First-principles data

[WC] PtPd3 in P-6m2, No. 187: cell volume per atom = 15 Å³/atom
[r2SCAN+D3(BJ)] CrSiTe3 in R-3: heat of formation = -0.3 eV per atom